First-principles data

Within HSE, the (001) surface of Au2Ag3Zn6 (C2/m) (10.0 Å film) (remark: doubtful) is found to have a density of states within about 0.2 eV of the Fermi energy of 0.247 states/eV per atom.

LaFeO<sub>3</sub> (R-3c) was studied in LDA+SOC, where its net magnetization equals 0.53 μB/atom. As measured, LaFeO3 (orthorhombic perovskite, Pnma) has a saturation moment per atom of 0.0088 μB (single crystal, in a saturating field, weak ferromagnetic moment of canted antiferromagnet, bulk).